the zincblende GaAs (110) surface (space group F-43m, no. 216) (4.0 Å film) was studied in revTPSS, where its electron affinity (EA) equals 3.6 eV. As measured, it has an electron affinity of 4.07 eV (single crystal, (110) face, photoelectric threshold minus gap).

A (001)-oriented surface of low cristobalite (SiO2) (8.8 Å film) was studied in PW91 (remark: doubtful: it includes the strain energy of another functional's geometry), where its surface energy γ equals 2.0 J/m². In the lab, SiO2 (amorphous) shows a mean surface energy of 0.26 J/m² (siloxane (Si-O-Si) surface).

The (100) surface of KMgAs (space group P4/nmm) (9.2 Å film) was studied in HSE06@PBE, where its ionization energy equals 3.9 eV.

the rhombohedral In3Ga2P3As2 (11-20) surface (space group R3m, no. 160) (4.1 Å film) was studied in PBE+D3 (remark: doubtful: it includes the strain energy of another functional's geometry), where its surface energy γ equals 0.6 J/m².

The (10-10) surface of LiSbTe2 (space group P-3m1) (3.7 Å film) was studied in optB88-vdW, where its surface energy γ equals 0.5 J/m².

A 2D sheet of W2MoTe3SSe2 was studied in WC, where its calculated band-gap energy equals 1.2 eV.

Within PBE, monoclinic Ni3Te2 (space group P2_1/m, no. 11) is found to have a density of states N(E) averaged over approximately E_F ± 0.2 eV of 0.886 states/eV per atom.

monoclinic In4Te2SeS (space group Pm, no. 6) was studied in PBEsol+D3(BJ) (remark: doubtful: the gap is so narrow that the bands may be crossed or inverted), where its calculated band-gap energy equals 0.1 eV.

Within BLYP, the B1 ScP (001) surface (13.3 Å film) is found to have an E_vac − E_F of 4.1 eV.

Al_{In} in rhombohedral InScZnO4 (space group R3m, no. 160) (1 in 4) was studied in r2SCAN+D3(BJ)-ATM, where its calculated maximum bandgap in the neighbourhood of the Fermi energy equals 2.425 eV and its calculated gap between the highest occupied and lowest unoccupied levels equals 2.425 eV.

Within PBEsol, the orthorhombic MoB4 (110) surface (space group Immm, no. 71) (5.1 Å film) is found to have a calculated band-gap energy of 0.0 eV.

the body-centered cubic K (111) surface (16.8 Å film) was studied in PBE, where its average nearest-neighbor distance equals 4.469 Å, its film thickness measured between the outermost atomic centers equals 14.91 Å and its shortest interatomic contact equals 4.454 Å.

the orthorhombic Ni2InSb (100) surface (space group Pmn2_1, no. 31) (3.8 Å film) was studied in r2SCAN, where its calculated band-gap energy equals 0.0 eV.

A 2D sheet of PtSeTe was studied in PBE (remark: doubtful), where its electron affinity (EA) equals 4.6 eV.

Within PBEsol, ScSi2TaO8 (space group I-4m2) (remark: doubtful: it includes the strain energy of another functional's geometry) is found to have an enthalpy of formation of -3.1 eV/atom.

Within PBEsol, neutral V_{Al} (next to 1 As, 1 P and 2 Sb) in monoclinic Al3PAsSb (space group Cm, no. 8) (54-atom cell) (remark: doubtful) is found to have a net spin magnetization integrated over the cell of 0.391 μB and a largest single-site spin moment (m_max) of 0.043 μB.

Ta3Nb3P4N2 (space group P1) was studied in LDA, where its alloy formation enthalpy from the C2 parent compounds TaNbP2 and TaNbN2 equals 273.7 meV atom⁻¹.

Within PBEsol, B2 ZrRu (space group Pm-3m) is found to have a density of states N(E) averaged over approximately E_F ± 0.4 eV of 0.360 states/eV per atom.

A sheet of In3Te2S was studied in PBEsol (remark: doubtful), where its ionization energy equals 5.5 eV.

A 2D sheet of monoclinic WReS3Te (space group P2_1/m, no. 11) (3 layers) was studied in r2SCAN (remark: doubtful), where its E_vac − E_F equals 4.8 eV.

Within PBEsol, the orthorhombic HfZrO4 (010) surface (space group Pmmn, no. 59) (7.1 Å film) is found to have an electron affinity (EA) of 2.4 eV.

Within PBE, CdAl2HfO6 (space group P-3m1) (remark: without LO-TO splitting) is found to have a highest phonon wavenumber at q = 0 (without LO–TO splitting) of 915 cm⁻¹.

Pt4S2SbSe5 (space group Pm) (middle pair) was studied in vdW-DF, where its density of states N(E) averaged over approximately E_F ± 0.4 eV equals 0.284 states/eV per atom.

Within PBE, neutral Al_{V} in hexagonal Al3V3N8 (space group P-6, no. 174) (28-atom cell, from the pure elements) (remark: doubtful: it includes the strain energy of another functional's geometry) is found to have an energy of formation of 0.6 eV.